LAK on r2SCAN geometries predicts that the O atom (of those within 4 Å) whose 1s level changes most at an O vacancy (charge +2) in a-InGaZnO4 (low density, 5.53 g/cc) (remark: such values missed their lab check; a learned potential made the glass; some sites include a lasting rearrangement of the glass) has a ¹⁷O C_Q magnitude (mean of 32 sites) of 3.96 MHz, a ¹⁷O C_Q magnitude (min of 32 sites) of 1.59 MHz, a ¹⁷O NMR quadrupolar coupling magnitude abs(C_Q), highest of 32 sites of 6.59 MHz, a 1σ width of the distribution of oxygen-17 quadrupolar coupling (C_Q) magnitudes over 32 sites of 1.40 MHz, an unsigned ¹⁷O QCC (C_Q), avg. of the 5 O(2 In, 1 Ga) sites of 5.25 MHz and a size of the quadrupole coupling C_Q of ¹⁷O (mean over the 3 sites where it's bonded to 2 In, 1 Ga and 1 Zn) of 3.64 MHz.

LAK on r2SCAN geometries gives a hydroxyl's O at interstitial H (charge +1) in amorphous indium gallium oxide with an atomic In:Ga ratio of 1:1 (remark: such values missed their lab check; a learned potential made the glass; some sites include a lasting rearrangement of the glass) a size of the quadrupole coupling C_Q of ¹⁷O (mean over the 3 sites where it's bonded to 3 In) of 5.60 MHz and an unsigned ¹⁷O QCC (C_Q), avg. of the 4 O(1 In, 1 Ga) sites of 5.60 MHz.